DFT results

Formula & Symmetry & Theory & Density ρ [g/cm³] & Energy above the convex hull of competing phases [meV atom⁻¹] & E_coh [eV per atom] \\
\hline
O4PtV & I41md, no. 109 & DFT (r2SCAN) & 8.30 & 37 & 5.27 \\